Bi2Se3, two-dimensional (2D) nanosheet; HSE06@PBE; electron affinity χ: 4.28 eV
MgZn3O4 (Pmm2); PBE+U; average electron effective mass: 0.26 mₑ
CoNiCu2 (Pmm2); PBEsol; D(E) averaged from about 0.2 eV below to about 0.2 eV above EF: 0.911 states/eV per atom; spin polarization near EF: -54.92 %; maximum site-projected spin moment: 1.662 Bohr magnetons
GaAlN2 (Cm); vdW-DF-cx; calculated band gap: 2.72 eV
Co2Pt2VGe (P-6m2); PBEsol (remark: doubtful); E_form: -0.16 eV per atom
MgZn6Se7 (R3m), -0.8% biaxial strain in the (0001) plane; PET-MAD-S 1.6+D3(BJ) (machine-learned potential); strain energy: 1.144 meV/atom; average in-plane stress (tensile positive): -1.021 GPa
TiSiCSn (Pmm2); PBEsol; mass per unit volume: 5.045 g/cm3; mean nearest-neighbor separation: 2.133 Å; lattice parameter a: 3.023 Å; length of lattice vector b: 3.153 Å; c-axis length: 7.136 Å; mean bond length between the Ti site and its 2 nearest neighbours: 2.670 Å
HfZrO4 (Pc), at 8 GPa; rVV10; calculated Eg^dir: 4.222 eV